Crystal	Symmetry	Case	Theory	Remark	Conduction band minimum below the vacuum level [eV]
monoclinic Pt2 S1 Se7 Sn2	Cm	nanosheet, 2 layers thick	HSE03	doubtful	4.61